Calculations on an In atom (bonded to 6 O at 2.11 to 2.38 Å) in amorphous indium zinc oxide with an atomic In:Zn ratio of 1:1 (pristine structure from quench run 3) with r²SCAN (remark: such values missed their lab check, which had only other elements; a learned potential made the glass) yield a ¹¹⁵In quadrupolar coupling constant C_Q of -161 MHz and an EFG asymmetry parameter η of 0.22.
Calculations on a near-interface As dangling bond back-bonded to one Al, one Ga and one In in Al₂O₃/As-terminated In₀.₅Ga₀.₅As(001) (1.1 Å into the In0.5Ga0.5As from interface 1, the upper As-terminated (001) face of In0.5Ga0.5As against Al2O3, total charge 0, reaction: among the atoms of As• + HF, a step that breaks F-H and forms As-H) with RPBE (remark: one path at one site in one model; not checked against measurements) yield an energy of reaction (final minus initial state) of -0.66 eV.
With PBEsol ΔSCF on r2SCAN+rVV10 geometries, we obtain for a Si atom (in C3H9Si; bonded to 3 C, and to S of the surface) of the adsorbed product of the step S-H* + SiMe3(NMe2) → S-SiMe3* + HNMe2 on zinc-blende ZnS(110), with one H2S for each top Zn, a third of them split into SH and H (coverage 0.82 per nm²) (remark: not checked against measurements; the surface is metastable, as it has a lower form; the product may have lower forms) a ΔBE(Si 2p3/2) vs. Si bonded to N and 3 C in Me3SiNMe2(g) of -0.03 eV.
With r2SCAN ΔSCF on r2SCAN+rVV10 geometries, we obtain for a surface N atom (bonded to H and Si, and to Si of the adsorbate; donating an H bond to N; level with the adsorbate-free surface's top heavy atom) beside the adsorbed product of the step N-SiHCl2* + NH3 → N-SiHCl(NH2)* + HCl (earlier: SiHCl3 binds at N-H and loses Cl as HCl) on β-Si₃N₄(0001) (6.0 NH₂/nm², 6.0 NH/nm²) (θ = 0.67 nm⁻²) (remark: its lab check passed, but had no case like this; the product may have lower forms) an EB(N 1s) (adsorbate-free surface E_vac = 0, calibrated to one experimental line) of 401.54 eV, a ΔEB(N 1s) relative to the substrate line of 1.12 eV, an initial-state contribution to the N 1s core-level shift relative to the substrate peak of 0.65 eV and a final-state contribution to the N 1s core-level shift relative to the substrate peak of 0.47 eV.
With r2SCAN+rVV10, we obtain for single Bi atom on freestanding 1H-WSe₂ monolayer with two adjacent Se vacancies in the top Se layer (at the highest point of the minimum-energy path through the sheet) an out-of-plane position relative to the sheet center plane of -1.57 Å, a Bader charge of Bi of 0.55 e, a μ_Bi (Hirshfeld) of 0.12 μ_B, a net magnetic moment (spin) of 1 μ_B, a shortest Bi-Se distance of 2.58 Å and a shortest Bi-W distance of 2.69 Å.
Calculations on gaseous C4F10⁻ (doublet, much stretched, anion of: decafluorobutane) with ωB97X-D3(BJ) yield a shortest C–F distance of 1.328 Å and a shortest C-C distance of 1.485 Å.
With ωB97M-V//ωB97X-D3(BJ), we obtain for the gas-phase dissociation MoMe(CO)⁺ → MoMe + CO⁺ (remark: not checked against measurements) an energy change on dissociation at 0 K of 8.34 eV.
With LDA on r2SCAN+rVV10 geometries, we obtain for the 180° wall between polar domains on the (112̄0) plane of wurtzite AlN (armchair IDB, +4% biaxial strain in the c-plane) (remark: not checked against measurements) an EDW of 243.4 mJ/m² and a Peierls barrier of the domain wall per unit area of 178.9 mJ/m².
Calculations on the reaction Al(acac)* → Al* + acac* on Al/Co-terminated CoAl(110) (acac: acetylacetonate) with RPBE//rev-vdW-DF2 yield a forward activation barrier from the adsorbed reactant of 2.57 eV.
Calculations on an O atom (neighbours Ga at 1.83 Å (which has 4 O), Zn at 1.88 Å (3 O), Zn at 1.90 Å (3 O); 3.32 Å from the defect) at an O vacancy holding one H (charge +1; as H on metal; the missing O was bonded to 1 In and 2 Zn; nearest metals Zn at 1.8 Å, In at 2.2 Å, Zn at 2.9 Å, Ga at 3.1 Å and Ga at 3.2 Å) in amorphous InGaZnO4 of low density (5.24 g/cm³) with r²SCAN (remark: such values missed their lab check; a learned potential made the glass) yield a nuclear quadrupole coupling constant C_Q of ¹⁷O of 5.52 MHz and an EFG asymmetry parameter η of 0.16.
With optB88-vdW//rev-vdW-DF2, we obtain for CHOH* → COH* + H* on Ni(111) (remark: the same calculation in rev-vdW-DF2 missed its lab check) a forward activation barrier from the adsorbed reactant of 0.12 eV.
With r²SCAN, we obtain for Mo on the Si site in pentatitanium trisilicide (Ti₅Si₃) (space group P6₃/mcm, no. 193) (chemical-potential range limited by precipitation of the pure elements or by vacancies forming spontaneously, without other compounds as competing phases) (remark: not checked against measurements) a solution energy of Mo under Ti-rich conditions, relative to bulk Mo of 1.03 eV and a solution energy of Mo under Si-rich conditions, relative to bulk Mo of 3.20 eV.
With LAK on r2SCAN geometries, we obtain for a Zn atom (bonded to 4 O; 2.60 Å from the defect) at interstitial H (charge -1; as a hydroxyl; nearest metals In at 2.5 Å, Zn at 2.6 Å, In at 2.7 Å, In at 2.9 Å and In at 2.9 Å) in amorphous indium zinc oxide with an atomic In:Zn ratio of 2:1 (remark: such values missed their lab check; a learned potential made the glass; it may ionize in a larger cell; metals trap two of the electrons, and in HSE06 such forms are almost never as stable as charge +1; includes a lasting rearrangement of the glass) a ⁶⁷Zn quadrupole coupling constant (C_Q) of 24.6 MHz.
Calculations on the gas-phase ligand exchange WCl5 + SiH(CH3)3 → WHCl4 + SiCl(CH3)3 with ωB97X-D3(BJ) yield a d(W-Cl) for the reacting bond of reactant 1 of 2.30 Å, a MBO of the reacting W–Cl bond in reactant 1 of 1.10, a Hirshfeld charge of W in the first reactant of 0.51 e, a Si–H bond length (reacting bond, second reactant) of 1.49 Å, a Si–H Mayer bond order in the second reactant (reacting bond) of 0.94 and a charge on the silicon centre in the second reactant by Hirshfeld partitioning of 0.36 e.
Calculations on the gas-phase reaction BH2N(C(CH3)(NCH(CH3)2))(CH(CH3)2) → CH3CH(CH3)NC(CH3)NC(CH3)CH3 + BH3 with ωB97M(2)//PBE0-D3(BJ) (remark: the same calculation in ωB97M-V missed its lab check on main-group barriers; the saddle lies below the separated products) yield a ΔH‡ at 298 K for one step of 124.6 kJ mol⁻¹.
Calculations on V_O defect in the interface region of a-Al₂O₃ on a-In₃GaZn₂O₈ (6.6 Å into the amorphous In3GaZn2O8 from interface 2, total charge +2, reaction: H in the O vacancy + H on a nearby anion → the vacancy + H2) with HSE (remark: one path at one site in one model; not checked against measurements) yield an energy barrier from the initial state to the transition state of 1.46 eV, a back-reaction barrier, Eb,rev of 0.16 eV and an energy of reaction (final minus initial state) of 1.29 eV.
Calculations on wz-AlN:Ca,Hf with 8.33% Ca and 8.33% Hf as percentages of all cation sites ((0001) thin film under +3% biaxial strain, one quasirandom Al₄₀Ca₄Hf₄N₄₈ supercell) with r2SCAN+rVV10 yield a CN_eff(N) of 3.7 and a mean bond length at N sites of 1.943 Å.
Calculations on the gas-phase dissociative electron attachment e⁻ + SiMe3(NHMe) → SiMe3 + NHMe⁻ with ωB97M-V//ωB97X-D3(BJ) (remark: not checked against measurements) yield a thermochemical threshold at 0 K of 4.03 eV.
Calculations on gaseous ZnCl2(thf)⁻ (doublet, anion of: dichloro(tetrahydrofuran)zinc) with ωB97X-D3(BJ) yield a central atom–ligand distance d(Zn–Cl) of 2.312 Å, an interatomic distance d(Zn-O) of 2.498 Å, a Cl-Zn-Cl bond angle of 112 °, a smallest Cl–Zn–O bond angle of 93 ° and a ∠(Cl–Zn–O)_max of 94 °.
With r²SCAN, we obtain for a regular Si-O bond near the interface of orthorhombic Hf0.5Zr0.5O2(100) on amorphous SiO2 (0.6 Å into the amorphous SiO2 from interface 1, total charge 0, reaction: among the atoms of Si-O + H2O, a step that breaks Hf-O, Hf-O and O-H and forms Hf-O and O-H) (remark: one path at one site in one model; not checked against measurements) an energy of reaction (final minus initial state) of 1.48 eV.
With rev-vdW-DF2, we obtain for CH₃F* on Rh(111) a d(C–H) in the adsorbate of 1.10 Å and a d(C–F) in the adsorbate of 1.41 Å.
Calculations on wz-AlN:Mg,Si with 8.33% Mg and 8.33% Si as percentages of all cation sites ((0001) thin film under -3% biaxial strain, one quasirandom Al₄₀Mg₄Si₄N₄₈ supercell) with DFT-LDA (remark: not checked against measurements) yield a low-frequency dielectric constant for E ⊥ c, clamped cell of 7.85 and an ε33^S (static) of 9.20.
With DD-PBE0 on HSE06 geometries, we obtain for H at an interstitial site next to H at an interstitial site in rutile titanium(IV) oxide (charge 0, spin 1, about C1 symmetry, nucleus: Ti with 6 O at 1.99 to 2.04 Å, 5.46 Å from the atom with the most spin) (remark: not checked against measurements) a nuclear quadrupole coupling constant CQ of ⁴⁷Ti of 21.1 MHz.
With LAK + Boltzmann transport with a constant relaxation time, we obtain for calcium nickel nitride (CaNiN) (space group P4₂/mmc, no. 131) (after r2SCAN structural relaxation) (remark: the same calculation in r2SCAN missed its lab check on Hall coefficients for a constant mean free path; a component's sign depends on the scattering that is assumed; so anisotropic that a polycrystal's value can lie far from the mean; numerically unsure, as it hardly conducts in one direction) a 295 K ordinary Hall coeff. (low field, B along a, − for electrons, + for holes) of 3.44 ×10⁻¹⁰ m³/C, an ordinary Hall resistivity per unit field ρH/B at 295 K for weak B along c (negative for electron-like conduction) of 0.126 ×10⁻¹⁰ m³/C and an orientationally averaged weak-field ordinary Hall coefficient at 295 K of 2.33 ×10⁻¹⁰ m³/C.
With RPBE//rev-vdW-DF2, we obtain for SiH₂F₂ on δ-Ni₂Si(100), Ni-terminated, in the b < a < c axis setting (remark: the same calculation in rev-vdW-DF2 missed its lab check on binding energies) a harmonic-oscillator adsorption free energy at 10 Pa, 200 °C of 0.07 eV, a harmonic-oscillator adsorption free energy at 10 Pa, 300 °C of 0.33 eV and a harmonic-oscillator adsorption free energy at 10 Pa, 400 °C of 0.57 eV.
Calculations on SiH4 adsorbed on (110)-oriented silicon terminated with one hydrogen per topmost surface atom (1.25 nm² periodic slab model) with r2SCAN+rVV10 (remark: not checked against measurements) yield a molecular ΔE_ads (negative for binding) of -0.15 eV.
Calculations on the gas-phase fragmentation reaction [PCl₂(SH)]⁺ → [SH]⁺ + PCl₂ with ωB97M-V//ωB97X-D3(BJ) (remark: not checked against measurements) yield an energy change on dissociation at 0 K of 3.78 eV.
Calculations on solid Hf(C8H14NO2)2(OiPr)2 (C8H14NO2 has SMILES CCN(CC)C(=O)C=C(C)[O-]) (hypothetical P21/c molecular crystal with 4 formula units in the primitive cell, packing taken from the Zr analog) with r2SCAN+rVV10//rev-vdW-DF2 (remark: the same calculation in rev-vdW-DF2 missed its lab check on differences between like compounds) yield a magnitude of the static lattice energy (vibrations neglected) of 191.1 kJ mol⁻¹ and a Δ_subH at 298 K (approximated by static Δ_subE − 2RT) of 186.2 kJ mol⁻¹.
Calculations on an O vacancy with added 2 H near the interface of HfO2/SiO2 on Si0.75Ge0.25(001) strained to Si (distance to interface 1: 0.1 Å, in the a-SiO₂ that adjoins the (001)-oriented top surface of Si₀.₇₅Ge₀.₂₅ there) with r²SCAN (remark: one site in one model; shallow levels aren't counted) yield a thermodynamically stable charge state for all Fermi levels in the Si₀.₇₅Ge₀.₂₅ gap of 0.00 e.
Calculations on the reaction O-BCl2* + NH3 → O-BCl(NH2)* + HCl (co-reactant's ligand exchange; following O-H* + BCl3 → O-BCl2* + HCl; the grafted B is bonded to one O of the surface) on α-cristobalite SiO2(101) with 4.9 single silanols per nm² (1.63 nm² cell) with RPBE//r2SCAN+rVV10 (remark: r2SCAN+rVV10 missed its lab check on barriers; other bonds change too) yield an energetic span δE, max(Ej − Ei) with state j after state i, desorption included of 0.81 eV.
With GGA-PBEsol, we obtain for Vac(Al)-mediated Pt(Al) diffusion in fcc aluminium (path: the lowest for long-range travel) (remark: this method missed its lab check) a migration volume (positive if pressure raises the barrier) of 8.6 Å3, a strain derivative of the migration barrier for biaxial strain in the (111) plane (tensile positive), minimum over orientations of -60 meV/%, a strain derivative of the migration barrier for biaxial strain in the (111) plane (tensile positive), maximum over orientations of -38 meV/%, a (∂Em/∂ε)_min over orientations, uniaxial stress along [100], tension positive of -34 meV/% and an upper limit over orientations of the slope of hopping barrier versus tensile strain, uniaxial loading along [100] of -3 meV/%.
Calculations on the amorphous phase of Pt₂Al₃ (structure obtained by quenching the liquid) with r2SCAN on PBEsol geometries (remark: a learned potential made the glass) yield a N(EF) of 0.28 states/(eV atom) and an energy above the P-3m1 crystal of 0.243 eV/atom.